DFT results

Crystal & Symmetry & Case & Theory & Remark & Isotropic hyperfine parameter a for zirconium-91 [MHz] \\
\hline
monoclinic ZrO$_{2}$ & P2$_{1}$/c & Ta replacing Zr, charge 0, spin 1/2, about C1 symmetry, nucleus: Zr with 7 O at 2.05 to 2.28 Å, 3.44 Å from the atom with the most spin & PBEsol on HSE06 geometries & hardly checked against measurements for such a metal; the isotropic part is numerically unsure by about 3 MHz; the isotropic part lacks core polarization & -13.1 \\
ordered Hf$_{0.5}$Zr$_{0.5}$O$_{2}$ & Pc & W replacing Hf next to an O monovacancy, polar orthorhombic phase, Hf and Zr in alternate (001) planes, charge +1, spin 1/2, on the O site with 2 Hf and 2 Zr at a mean 2.19 Å, about C1 symmetry, nucleus: Zr with 6 O at 2.06 to 2.23 Å, 3.41 Å from the atom with the most spin & DD-PBE0 on HSE06 geometries & hardly checked against measurements for such a metal; the isotropic part is numerically unsure by about 3 MHz; the isotropic part lacks core polarization & 12.3 \\